| Formula | Symmetry | Case | Method | Result |
|---|---|---|---|---|
| ordered Hf₀.₇₅Ti₀.₂₅Se₂ | P2/m | nanosheet, number of layers: 2 | HSE06+D3 | mean NN distance 2.613 angstrom; thickness t measured between outermost atomic centres 9.485 angstrom; mean interlayer spacing ⟨d⟩ 6.304 angstrom |
| NdCoSb₂ | P4/nmm | (100) face, film thickness 4.3 Å | PBEsol | mean NN distance 2.618 angstrom; z_max − z_min of the slab's atomic positions 3.251 angstrom; shortest interatomic distance 2.504 angstrom |
| CsRbPdSe₂ | Imm2 | (100) face, film thickness 7.6 Å | r2SCAN | mean NN distance 2.821 angstrom; z_max − z_min of the slab's atomic positions 7.009 angstrom; shortest interatomic distance 2.357 angstrom |
| indium(III) sulfide (In₂S₃) | Cm | nanosheet, number of layers: 2 | HSE06+D3 | mean NN distance 2.493 angstrom; thickness t measured between outermost atomic centres 15.25 angstrom; mean interlayer spacing ⟨d⟩ 9.203 angstrom |